DFT results

Compound; Symmetry; Case; Method; Remark; Result; experimental value
orthorhombic Rb2NaAgTiSe4; C222; -; DD-RSH-CAM+SOC; -; computed electronic band gap 3.34 eV; -
tetragonal ZrPd2Au; I4/mmm; -; PBEsol; -; ρ(300 K) 9.5 μΩ-cm; -
triclinic TiAuCl6; P-1; -; HSE06+D3(BJ); -; magnetization M 0.12 μB per atom; -
In3AlN4; P-43m; +1% biaxial strain in the (001) plane; r2SCAN+rVV10; -; mean atomic volume 14.2 Å^3/atom; -
Al3N2P; P3m1; +3% shear strain between [0001] and [11-20]; SevenNet-0 (machine-learned potential); without LO-TO splitting; highest-frequency Γ mode without LO–TO splitting 718 cm⁻¹; -
triclinic Si3CO8; P1; -; HSE06; -; effective mass of electrons 0.58 m_0; -
tetragonal TaW7; P4/mmm; -; r2SCAN; -; mean atomic volume 16.1 Å^3/atom; -
tetragonal BaSiN2; I-42d; under biaxial strain of +2.4% in the (110) plane, other dimensions fixed; PBEsol; -; static dielectric constant 32.4; -
tetragonal RbAgCaH4; I4mm; at the lattice parameters of RbKCaH4; PBEsol; without LO-TO splitting; highest-frequency Γ mode without LO–TO splitting 1476 cm⁻¹; -
cubic Rb2NbMnF6; Fm-3m; -; SCAN+rVV10; -; mean atomic volume 15.7 Å^3/atom; -
chalcopyrite-type zinc tin antimonide; -; under biaxial strain of +1.5% in the (110) plane, other dimensions fixed; HSE06; -; computed electronic band gap 0.28 eV; unstrained ZnSnSb2 (chalcopyrite, I-42d): band gap = 0.4 eV
monoclinic Rh3Cu6InSn2; C2/m; -; optB86b-vdW; -; mean density of states in a window of roughly ±0.4 eV centred on EF 0.379 states/eV per atom; -
tetragonal Ga5NAs4; I-4; -; PBEsol; -; enthalpy of formation -0.28 eV per atom; -
tetragonal Mg2KGaS4; I-42m; -; r2SCAN; -; "density ρ 2.554 g cm⁻³; ⟨dNN⟩ 2.421 Å; unit-cell edge length a 6.477 Å; lattice parameter c 8.854 Å; mean bond length between the K site and its 4 nearest neighbours 3.018 Å"; -
TiTe2; P63mc; +1.5% biaxial strain in the (0001) plane; r2SCAN+D3(BJ); -; strain perpendicular to the (0001) plane -1.255 %; -
tetragonal LaHgSi; I41md; -; r2SCAN+SOC; -; mean density of states in a window of roughly ±0.2 eV centred on EF 0.526 states/eV per atom; -
tetragonal KNaRb2Se2; P4mm; -; r2SCAN0; -; "E_onset (α = 10 μm⁻¹) 3.985 eV; R(589 nm) 9.678 %; refractive index at 589 nm 1.903; extinction coefficient at 589 nm 0.000; refractive index at 193 nm 2.032; extinction coefficient at 193 nm 1.175"; -
orthorhombic Pb3SiGe4; Amm2; -; r2SCAN+rVV10+SOC; -; mean atomic volume 28.4 Å^3/atom; -
cubic Ba3GeS5; P-43m; -; MACE-MPA-0 (machine-learned potential); -; bulk modulus 41 GPa; -
monoclinic Zr2TiSe6; C2/m; -; rVV10; -; bulk modulus 36 GPa; -
MgHg2Te3; Cmc21; -; r2SCAN; -; mean atomic volume 34.9 Å^3/atom; -
rhombohedral Zr2AlN; R-3m; -; LDA; -; "mean density of states in a window of roughly ±0.2 eV centred on EF 0.363 states/eV per atom; mean carrier speed at the Fermi energy 4.538 10⁵ m/s"; -
orthorhombic FeAl (iron monoaluminide); Imma; 4 GPa; r2SCAN; "doubtful: the cells may differ in a second way, such as a distortion that only some of them made, so their differences needn't come from the stated change; without LO-TO splitting"; highest-frequency Γ mode without LO–TO splitting 373 cm⁻¹; -
rhombohedral RbYS2; R-3m; 2 GPa; PBEsol; without LO-TO splitting; highest-frequency Γ mode without LO–TO splitting 280 cm⁻¹; -
Mg2NF; I41/amd; at 20 GPa; DSH; -; computed lowest direct bandgap 5.471 eV; -
trigonal CsLiPbF6; P312; -; r2SCAN; -; "softest optical mode frequency at q = 0 (negative if unstable) 46.73 cm⁻¹; mean high-frequency relative permittivity 2.076; static refractive index n(0) averaged over directions 1.441; extraordinary minus ordinary refractive index -0.014"; -
rutile tin dioxide; P42/mnm; uniaxially strained by +0.8% along [110]; HISS; -; "computed lowest direct bandgap 4.335 eV; strain energy Es 0.929 meV atom⁻¹; σ_uniaxial (tensile > 0) 3.150 GPa"; unstrained SnO2 (tetragonal, P42/mnm): band gap = 3.6 eV
double perovskite Ba2ScSbO6; -; under biaxial strain of +2.25% in the (001) plane, other dimensions fixed; r2SCAN; -; "⟨dNN⟩ 2.212 Å; shortest O–neighbor distance in the first coordination shell 2.004 Å; distance from oxygen to the furthest atom in its first coordination sphere 2.174 Å"; -
tetragonal Sc2ZrZn; P4/mmm; -; r2SCAN+rVV10; -; computed electronic band gap 0.00 eV; -
tetragonal Hf2CuRh; P4/mmm; -; PBEsol; -; "mean density of states in a window of roughly ±0.2 eV centred on EF 0.972 states/eV per atom; mean carrier speed at the Fermi energy 3.573 10⁵ m/s"; -
rhombohedral Co2AgSn4; R-3m; -; r2SCAN-L; -; enthalpy of formation 0.03 eV per atom; -
Nb3IrPd2; P4/mmm; -; vdW-DF2; -; enthalpy of formation -0.36 eV per atom; -